* SnFCl⁺ formation from gas-phase SnFCl2 (e⁻ + SnFCl2 → SnFCl⁺ + Cl + 2e⁻): CCSD(T)//ωB97X-D3(BJ) (remark: not checked against measurements) minimum energy thermochemically required for the reaction at 0 K 12.14 eV
* C–Cr pair (neutral atoms, isolated), lowest electronic state found, relative to the separated-atom limit: scalar-relativistic r²SCAN (remark: not checked against measurements) pair interaction energy at an interatomic distance of 0.1 Å 10411.3 eV, pair interaction energy at an interatomic distance of 0.125 Å 7285.3 eV, pair interaction energy at an interatomic distance of 0.15 Å 5341.8 eV, pair interaction energy at an interatomic distance of 0.2 Å 3100.1 eV, pair interaction energy at an interatomic distance of 0.25 Å 1922.3 eV, pair interaction energy at an interatomic distance of 0.3 Å 1261.2 eV
* reactant complex of the gas-phase reaction Si(CH3)3(OCH3) + Si(OH)3(Si(OH)3) → Si(CH3)3(Si(OH)3) + Si(OH)3(OCH3), singlet; second reactant: a molecular model of an oxygen vacancy, which is an Si-Si bond; surface modeled: silica: ωB97X-D3(BJ) Si–O distance (bond broken in the reaction) 1.69 angstrom, MBO(Si–O) for the bond broken during the reaction 0.90, bond length d_Si–Si of the cleaving bond 2.33 angstrom, MBO(Si–Si), bond broken by the reaction 0.89, internuclear distance R(Si–Si) of the bond created by the reaction 4.39 angstrom, Mayer bond index for the Si-Si bond formed by the reaction 0.00
* a-HfO2 with 6.7 OH/nm², etch step *Hf + *OH + HF(g) + H2O(g) → *Hf-F + H2O(g) + H2O(g) (HF turning OH into H2O, with H2O as the proton's relay), surface unit cell of 1.19 nm²: r²SCAN+rVV10 (remark: one patch of a glass that a learned potential made) interatomic Hf-F distance in the activated complex (bond made by the reaction) 2.27 angstrom, O-H distance at the transition state (a bond that the reaction forms, shorter of two) 1.19 Å, O-H distance at the transition state (a bond that the reaction forms, longer of two) 1.39 Å, interatomic F-H distance in the activated complex (bond cleaved by the reaction) 1.16 angstrom, interatomic O-H distance in the activated complex (bond cleaved by the reaction) 1.10 angstrom, interatomic O-Hf distance in the activated complex (bond cleaved by the reaction) 2.15 angstrom
* P21/c monoclinic phase of HfO2 with Gd dopants at 6.25% of cation sites and charge-neutralizing O vacancies at 1.56% of sites, polar-phase (001) in-plane lattice, ε∥ = -3%, this phase in its lowest-energy epitaxial orientation, single quasirandom Hf30Gd2O63 supercell: r²SCAN (remark: not checked against measurements) pseudocubic lattice parameter, shortest axis 4.898 angstrom, intermediate pseudocubic lattice constant 5.109 angstrom, length of the longest pseudocubic cell edge 5.454 angstrom
* gaseous SiBrI, name: bromoiodosilylene: B2GP-PLYP-D3(BJ)//ωB97X-D3(BJ) VIE 9.14 eV, AIE 8.84 eV
* clean (100)-oriented TiN surface, MoOCl4 adsorbed on a full inhibitor layer of butylphosphonic acid (bound by BuPO3H2 → PC4H10O3* + ½ H2; 5.6 per nm²), 1.78 nm² surface unit cell, gas-phase pressure of 10 Pa: transition-state theory on optB88-vdW//r²SCAN+rVV10 (remark: not checked against measurements; each molecule is taken to wait as the bound ion; the adsorbed precursor is ionized, so this holds only at about one per cell; with estimated vibrations) log10 θeq of the intact molecule at 400 °C, neglecting reactions -2.9
* CH3CHCH2* ⟶ CH2CHCH2* + H* at the Si-terminated (011) facet of PtSi (lattice constants b < a < c): r²SCAN+rVV10//rev-vdW-DF2 (remark: not checked against measurements) ΔEr (each adsorbed species calculated separately) -0.19 eV
* anatase TiO2, interstitial argon: r²SCAN Bader charge of the Ar atom in charge state 0 -0.05 e
* wurtzite AlN, interstitial carbon, defects of charge +2 at 1×10²⁰ cm⁻³, 300 K, single-mode relaxation time approximation, no scattering by free electrons or holes: PBEsol (partly with r²SCAN force constants) + T-matrix and Boltzmann transport (remark: the same calculation in r2SCAN missed its lab check on dopants that give free carriers; the defect's scattering is probably a little low; from a small supercell, whose images affect the defect strongly) frequency at which the cumulative κL reaches 50% of its total 2.9 THz, phonon mean free path (MFP) at which cumulative κ reaches 50% of the total 470 nm
* cubic zinc-blende AlN with 8.33% of the cations substituted by Mg and 4.17% by Ta, stress-free, Al42Mg4Ta2N48 SQS supercell, one configuration: r²SCAN+rVV10 average volume per cation 21.48 Å³
* BCl/Mo(321): r²SCAN+rVV10//rev-vdW-DF2 (remark: the same calculation in rev-vdW-DF2 missed its lab check; some starts fell apart, so it may be short-lived) E_f [BH3(g)/HCl(g)/H2(g) reference] -3.18 eV
* OH/4H-SiC(0001) (1 OH per surface Si site), etch step (*C)3Si(OH) + HF(g) + H2O(g) → (*C)3SiF + H2O(g) + H2O(g) (HF replacing OH, with H2O as the proton's relay), 0.98 nm² supercell: HSE06-D3(BJ)//r²SCAN+rVV10 (remark: on the hexagonally stacked one of this polytype's two terraces) computed gap between the highest occupied and lowest unoccupied levels of the thin slab before reaction, including surface states 3.38 eV, highest occupied level of the slab relative to the vacuum level before reaction -6.29 eV, LUMO level of the slab before the etch step (E_vac = 0) -2.91 eV, computed electronic gap of the thin product slab (surface states included, no gas-phase products present) 3.38 eV, highest occupied orbital energy ε_HOMO of the slab relative to E_vac (post-step, any volatile product removed) -6.43 eV, lowest unoccupied orbital energy ε_LUMO of the slab relative to E_vac (post-step, any volatile product removed) -3.05 eV
* CuAl2 (#140), one C atom captured by the Al monovacancy, C coordinated by 4 Al, vacancy formation energy included, referenced to diamond and elemental Al: PBEsol on rescaled r²SCAN geometries (remark: not checked against measurements) heat of solution without zero-point correction 2.65 eV
* HfSiO4 (I41/amd), interstitial H, charge 0, spin 1/2, about C2 symmetry, nucleus: Hf with 8 O at 2.11 to 2.26 Å, 3.23 Å from the atom with the most spin, mean of 2 alike: HSE (remark: this charge is never the stable one; the isotropic part lacks core polarization) ¹⁷⁷Hf HFC principal value Aii (lowest in magnitude) -2.37 MHz, ¹⁷⁷Hf principal hyperfine coupling constant (middle by magnitude) -2.94 MHz, ¹⁷⁷Hf principal hyperfine coupling constant (largest in magnitude) -2.99 MHz
* amorphous Al2O3 with 7.2 OH per nm², reaction MoCl5 → MoCl4* + Cl* at a full inhibitor layer of ethanethiol (bound by EtSH + OH* → C2H5S* + H2O; 4.5 per nm²), 1.11 nm² cell, gas at 10 Pa: transition-state theory on rev-vdW-DF2//r²SCAN+rVV10 (remark: not checked against measurements; a surface atom is drawn up, over an unknown barrier; from a constrained structure, not a true saddle; one patch of a glass that a learned potential made; the product can fall back, so it assumes a further step that takes 1 s; the slab has a lower form; with estimated vibrations) common logarithm of the net per-site reaction rate in s⁻¹ at 250 °C, competition from other reactions ignored -14.8, common logarithm of the net per-site reaction rate in s⁻¹ at 400 °C, competition from other reactions ignored -13.1, common logarithm of the net per-site reaction rate in s⁻¹ at 550 °C, competition from other reactions ignored -13.2